Simulation summary

Calculations on Tl2Sr(TeO3)2 in C2/m with r2SCAN+rVV10 shifted to the HSE06 gap yield a static refractive index n(0) of 2.10, an ε∞ of 4.42, a refractive index at a wavelength of 589 nm of 2.20, a birefringence Δn at long wavelengths of 0.147, a birefringence value (Δn) at λ = 589 nm of 0.164 and a photon energy hν at the 1 per micron onset of direct absorption of 2.94 eV.
With r²SCAN, we obtain for tetragonal LaFeNiAs2 in I-4m2, tetragonal an EFG Vzz (La) of -0.59 ×10²¹ V/m², an asymmetry parameter of the electric field gradient at La of 0.33, a La quadrupolar coupling constant CQ (absolute value) of 2.96 MHz, a frequency of the uppermost La NQR line of 0.627 MHz, an EFG Vzz (Fe) of 3.58 ×10²¹ V/m² and an asymmetry parameter of the electric field gradient at Fe of 0.02.
With HSE06, we obtain for stannite-type Cu2CdSnTe4 a theoretical VBM–CBM gap of 0.71 eV.
With r2SCAN+U, we obtain for monoclinic BaCo3(P2O7)2 in P21/c, monoclinic a separation of the two highest valence bands in the VBM spin channel of 0.03 eV.
Calculations on ZnNiHfO4 in Imma with r2SCAN+U yield a CBM effective mass of 0.39 mₑ.
With r²SCAN, we obtain for LaMg12 in I4/mmm an average volume of lanthanum atoms by Bader partitioning of 30.2 Å3 and an average volume of magnesium atoms by Bader partitioning of 17.2 Å3.
With r²SCAN, we obtain for LaWGe3 in P63/mmc a modulus of rigidity (G) of 77.4 GPa, a Young's modulus of 192 GPa, a lateral contraction ratio ν of 0.24, a calculated density of 9.06 g/cm³, a modulus of hydrostatic compression of 122 GPa and a universal elastic anisotropy index of 0.00.
Calculations on monoclinic TlAu(IO3)4 in C2, monoclinic with HSE06 yield a theoretical VBM–CBM gap of 3.16 eV.